Computed values

| crystal | symmetry | method | remark | relative total energy (P3m1 phase taken as zero) [meV/atom] |
|---|---|---|---|---|
| PdTeSe | Pmn2$_1$ | HSE06 hybrid DFT | doubtful: it includes the strain energy of another functional's geometry | 40.73 |